formula & space group & case & method & remark & net magnetic moment μ [Bohr magnetons per atom] \\
\hline
Br2 Fe1 H4 O2 & C2/m & - & LDA+U & - & 0.4 \\
YCoF6 & R-3 & - & rMS-RPBEl & - & 0.5 \\
O8 Pb3 Sr1 V2 & Amm2 & - & hybrid DFT (HSE06) & - & 0.1 \\
ordered HfIrCoGa0.5Al0.5 & P-4m2 & - & TM & - & 0.2 \\
C20H16Br4FeS8Se8 & P-1 & - & optB88-vdW & - & 0.1 \\
Mn1 Pt2 Sb1 & Fm-3m & - & DFT (r2SCAN) & - & 1.1 \\
CrAs2Se6 & R3 & - & TM & - & 0.2 \\
Al3 Pt1 Ti2 & P63/mmc & +1% (0001) biaxial strain & DFT (r2SCAN) & doubtful & 0.5 \\
Ni1 Rh3 & P63/mmc & at 8 gigapascals & DFT (LDA) & - & 0.4 \\
Cu1 Fe1 Ni6 & P4/mmm & - & DFT (LDA) & - & 0.7 \\
Fe5 Si1 & P4/mmm & - & DFT (r2SCAN) & - & 2.0 \\
Ce1 Pt1 & Cmcm & - & DFT (PBEsol) & - & 0.2 \\